Computed values

| crystal | symmetry | method | E_form [eV/atom] |
|---|---|---|---|
| NaZn2 | P6/mmm | PET-OMAD-S (machine-learned potential) | 0.09 |